| Formula | Case | Theory | Remark | Net Rh growth per cycle (100 °C) [atoms/nm²] |
|---|---|---|---|---|
| thermal ALD of Rh on Rh(211) from Rh(CH2CHCH2)3, then HCOOH | doses: 10 Pa for 2 s then 100 Pa for 10 s, with 5 s purges | a mean-field microkinetic model on RPBE//rev-vdW-DF2 (worse than guessing on published processes) | this model missed its lab check; every site acts as a step edge in the model; the precursor already loosens a ligand as it lands; the model has no sink for the precursor's carbon, so any that stays limits growth; no growth of Rh, with solid C favoured; that may be false, as this functional puts deposition too far uphill; not yet steady | 0.00 |